- hydroxylated monoclinic HfO2(-111), with 2.3 terminal OH and 2.3 bridging OH per nm², surface Hf atom (bonded to 6 O, and to O of the adsorbate; 1.6 Å below the adsorbate-free surface's top heavy atom) beside the adsorbed product of the step O-H* + O-AlMe(OiPr)* → (O)2Al(OiPr)* + CH4 (earlier: AlMe2(OiPr) monomer binds at O-H and loses Me as CH4), coverage 0.76 per nm²: r2SCAN on r2SCAN+rVV10 geometries (remark: the product may have lower forms) atoms-in-molecules (AIM) charge on Hf in the ground state 2.63 e, final-state partial charge on Hf from Bader analysis, including the charge of the core hole 2.76 e